Calculated properties

compound, space group, case, theory, remark, result
4H-SiC, P6₃mc, "(B(C)–Mg(Si)) defect complex, 4H polytype, charge 0, spin 1/2, on the hexagonal site of Si and the quasi-cubic site of C, about C1 symmetry, nucleus: C with 3 Si at 1.86 Å and 1 Mg at 2.15 Å, with the most spin", r2SCAN on HSE06 geometries, this charge is never the stable one, net spin on the atom (in its Voronoi cell) 0.402 electrons
HfO₂, Pca2₁, "(La(Hf)–Zr(Hf)) defect complex, charge 0, spin 1/2, about C1 symmetry, nucleus: Hf with 7 O at 2.01 to 2.32 Å, 2.09 Å from the atom with the most spin", HSE06, "a lower, rearranged state exists; the electron may be partly the host's own", net spin on the atom (in its Voronoi cell) -0.011 electrons; net s spin on the atom (in its PAW sphere) -0.001 electrons; net p spin on the atom (in its PAW sphere) -0.001 electrons; net d spin on the atom (in its PAW sphere) -0.011 electrons
HfZrO4, Pc, "Ga on Hf's site next to Ta on Hf's site, polar orthorhombic phase, Hf and Zr in alternate (001) planes, charge -1, spin 1/2, about C1 symmetry, nucleus: Zr with 7 O at 2.08 to 2.29 Å, 3.39 Å from the atom with the most spin", HSE06, -, net spin on the atom (in its Voronoi cell) 0.011 electrons; net s spin on the atom (in its PAW sphere) 0.002 electrons; net d spin on the atom (in its PAW sphere) 0.009 electrons
hexagonal La2O3, P-3m1, "Al on La's site next to a vacancy of O, charge -1, spin 1/2, on the O site with 4 La at a mean 2.39 Å, about Cs symmetry, nucleus: La with 7 O at 2.37 to 2.81 Å, 3.91 Å from the atom with the most spin", HSE06, -, net spin on the atom (in its Voronoi cell) 0.038 electrons; net p spin on the atom (in its PAW sphere) 0.001 electrons; net d spin on the atom (in its PAW sphere) 0.015 electrons; net f spin on the atom (in its PAW sphere) 0.005 electrons
Si, -, "(Zn(Si)–Coᵢ) defect complex, charge 0, spin 1/2, about Cs symmetry, nucleus: Si with 4 Si at 2.36 to 2.39 Å and 1 Co at 2.81 Å, 2.81 Å from the atom with the most spin, mean of 2 alike", r2SCAN on HSE06 geometries, the ground state is unsure; may be spin-contaminated, net spin on the atom (in its Voronoi cell) -0.008 electrons